DFT results

wurtzite CdTe, +0.5% uniaxial strain along [1-100] by bond-order (force field) -> energy relative to the unstrained structure 0.118 meV/atom, uniaxial stress (+ tensile, − compressive) 0.220 GPa
rhombohedral ordered In0.5Ga0.5As [#166], +0.8% biaxial strain in the (0001) plane by PET-OMat-S (machine-learned potential) -> energy relative to the unstrained structure 0.481 meV/atom, average of the two in-plane principal stresses (tension taken as positive) 0.516 GPa